First-principles data

We ran r2SCAN meta-GGA on Sc4Ir2Zn intermetallic in R-3m and found that its resistivity times mean free path along worst axis is 15.8 ×10⁻¹⁶ Ω m².